Simulation summary

## hydroxylated monoclinic HfO2(001), with 7.6 bridging OH per nm², band of the bend of OH bonded to two Hf (the highest in wavenumber of 4 such; one mode per cell) at the reacting site after the step O-H* + MoO2Cl2 → O-MoO2Cl* + HCl, 1.1 nm² cell
rev-vdW-DF2 results
remark: not checked against measurements; the product may have lower forms
out-of-plane IR intensity per cell: 0.1 km/mol

## A-type lanthanum oxide, Ti(La) defect, charge +2, spin 1/2, about Cs symmetry, nucleus: O with 4 La at 2.37 to 2.44 Å, 2.96 Å from the atom with the most spin, mean of 2 alike
r²SCAN on HSE06 geometries results
remark: in a test radical the isotropic part was over 25% off the all-electron value
¹⁷O Fermi contact term: -3.82 MHz
anisotropic part b of the ¹⁷O hyperfine interaction (A∥ = a_iso + 2b): -5.00 MHz

## a shorted capacitor of tetragonal (P4mm) PbZr0.5Ti0.5O3 (001) between Rh-ended RhAl(001) electrodes, 16 cation planes thick, ending in (Zr,Ti)O2 below and PbO above, ordered alloy, CsCl-type RhAl strained to fit the film, abrupt single-domain model
r²SCAN+rVV10 results
remark: not checked against measurements; the electrode is strained by up to 5.2%
[E(P↑) − E(P↓)]/A: -0.39 J/m^2
top-contact voltage for zero energy difference between opposite polarizations, to linear order: 0.26 V

## additional Ar atom in a-WN, mean over cells
DFT (r2SCAN) results
remark: not checked against measurements; a most stable site has a host atom moved to another place, and a lower one may have been missed; a learned potential made the glass
zero-point correction to the solution energy at the most stable site (from Ar gas): 0.04 eV

## beta-gallium oxide in No. 12, N(O)–Ca(Ga) complex, charge +3, spin 1/2, on the O site with 3 Ga at a mean 1.91 Å and the Ga site with 6 O at a mean 2.00 Å, about C1 symmetry, nucleus: O with 1 N at 1.36 Å and 2 Ga at 2.02 to 2.15 Å, 1.36 Å from the atom with the most spin
DD-PBE0 on HSE06 geometries results
¹⁷O Fermi contact term: -17.0 MHz
anisotropic part b of the ¹⁷O hyperfine interaction (A∥ = a_iso + 2b): -23.1 MHz
Voronoi spin population of the atom: 0.120 electrons

## bare Al(111), Si atom (in SiH3; bonded to 3 H, and to Al of the surface) of the adsorbed product of the step SiH3(NiPr2) → SiH3* + NiPr2*, coverage 0.91 per nm²
r²SCAN+rVV10 results
remark: the product may have lower forms
shortest Si–H bond: 1.49 Å
length of the longest silicon–hydrogen bond: 1.50 Å
adsorbate–surface Si–Al bond length: 2.49 Å
height along the surface normal, measured from the adsorbate-free slab's topmost heavy atom: 2.7 Å

## fully OH-capped 4H-SiC(0001) surface, one OH per topmost Si, ordered monolayer of the aminosilane C15H35NOSi (O-H* + R-SiMe2(NMe2) → O-SiMe2R* + HNMe2, R = 11-hydroxyundecyl), 3.05 molecules per nm², 1 per cell
BEEF-vdW on rev-vdW-DF2 geometries results
remark: this kind of calculation missed its lab check; on the hexagonally stacked one of this polytype's two terraces; such changes were mostly too negative; the uncoated slab has two close forms, which differ in work function
work function change upon coating (vacuum level shift, no band bending): -0.29 eV

## aq. reaction yielding NH3 + Si(NHSiH3)3(OP(O)(OH)2) from Si(NH2)(NHSiH3)3 + H3PO4, undissociated molecules at 1 mol/L in pure water, no explicit solvent
ωB97M-V/SMD//B3LYP-D4 results
remark: checked against only a few measurements
reaction free energy at 25 °C: -46.8 kJ mol⁻¹
change in electronic energy on reaction: -61.5 kJ mol⁻¹

## amorphous oxide of In and Ga in the atomic ratio 2:1, H atom (of a hydroxyl; nearest O at 0.978 and 2.09 Å; its O has In at 2.11 Å (which has 5 O), Ga at 2.18 Å (5 O), In at 2.29 Å (5 O)) at interstitial H (charge -1; as a hydroxyl; nearest metals Ga at 2.5 Å, In at 2.6 Å, In at 2.7 Å, Ga at 2.8 Å and In at 3.5 Å)
DFT (r2SCAN) results
remark: such values missed their lab check, which had only other elements; a learned potential made the glass; it may ionize in a larger cell; metals trap two of the electrons, and in HSE06 such forms are almost never as stable as charge +1
²H NMR quadrupolar coupling parameter C_Q: 0.256 MHz
asymmetry ηQ of the quadrupole coupling tensor: 0.05

## amorphous oxide with a metal composition of In:Ga:Zn = 1:4:1, Ga atom (neighbours O at 1.81, 1.86 and 1.87 Å; H at 1.63 Å; nearest metal Ga at 2.95 Å; 1.63 Å from the defect) at an O vacancy holding one H (charge +1; as H on metal; the missing O was bonded to 3 Ga and 1 Zn; nearest metals Ga at 1.8 Å, Ga at 2.0 Å, Ga at 2.4 Å, Zn at 2.6 Å and Ga at 3.6 Å)
HSE06 on r²SCAN geometries results
remark: such values missed their lab check; a learned potential made the glass
NQCC C_Q for Ga-71: -19.1 MHz
asymmetry ηQ of the quadrupole coupling tensor: 0.62

## Dy2O3 in Ia-3, Fe on Dy's site, on the 8a site with 6 O neighbours at a mean 2.28 Å
DD-RSH-CAM results
remark: this method missed its lab check on levels
no-phonon line energy for hole trapping by the defect in charge state -1: 4.80 eV
relaxation energy for hole capture in charge state -1: 1.33 eV
average phonon energy for hole capture in charge state -1: 59 meV
lower bound on the HR factor for hole capture at charge -1: 22.6
classical activation barrier to radiationless hole capture at a centre of charge -1: 2.27 eV
emission peak energy for radiative hole capture in charge state -1: 3.47 eV

## AlMo3 in No. 223, V_Al–P complex, P next to 12 Mo, including the vacancy's formation, P taken from P2 gas, removed Al referred to the pure element
r²SCAN+rVV10 on rescaled r²SCAN geometries results
remark: not checked against measurements
E_sol (no ZPE): -1.02 eV
ΔE_sol (with r2SCAN ZPE correction): -1.00 eV

## (101)-oriented alpha-cristobalite SiO2 with 4.9 Q3 Si-OH surface sites per nm², band of the Si-O stretch of OH bonded to Si (mixed with the motion of the slab's own bonds; one mode per cell) at the reacting site before the step O-HfCl3* + H2 → O-HfHCl2* + HCl (earlier: HfCl4 binds at O-H and loses Cl as HCl), 1.6 nm² cell
rev-vdW-DF2 results
remark: such values missed their lab check in r2SCAN+rVV10
harmonic normal-mode frequency: 902 cm^-1

## initially bare Mo(100), then modified (added F: 7.6 per nm²), recoil ejection of MoF from the surface, kick along the outward normal to the group MoF as a whole with ligands that it shared with its neighbours, which has 9 Mo-Mo, 1 Mo-F and 1 F-Mo bonds to the surface and whose Mo lies 1.52 Å below the highest atom, 0.79 nm² cell at 0 K, one trajectory after a recoil of 8.575 eV
r²SCAN molecular dynamics results
peak restoring force on the MoF group: 5.85 eV/Å
Δz of MoF at F_max: 0.46 Å
emission angle θ with respect to the surface normal as the MoF comes clear: 15 °
in-plane translational energy of MoF on leaving the surface: 0.05 eV
internal kinetic energy E_kin,int of MoF on clearing the surface: 0.03 eV
kinetic energy Ek of the slab as the MoF comes free of the surface: 0.88 eV

## amorphous oxide with a metal composition of In:Ga:Zn = 3:2:1, Zn atom (bonded to 4 O; 3.71 Å from the defect) at interstitial H (charge +1; as a hydroxyl; nearest metals In at 2.6 Å, In at 2.6 Å, Ga at 2.6 Å, Ga at 2.7 Å and In at 3.0 Å)
DFT (r2SCAN) results
remark: such values missed their lab check; a learned potential made the glass
electric quadrupole interaction constant C_Q(⁶⁷Zn): 17.6 MHz
asymmetry ηQ of the quadrupole coupling tensor: 0.33

## initially bare Si(111), with adatoms and rest atoms (2×2), after adsorbing 3.9 HCl per nm², 1.53 nm² cell
r²SCAN+rVV10 results
remark: a rebuilt layer, which a real surface needn't reach
q_H from Bader charge analysis, averaged over added H with 1 Si in the first coordination shell: -0.65 e
mean H-Si bond distance for added H coordinated to 1 Si: 1.488 Å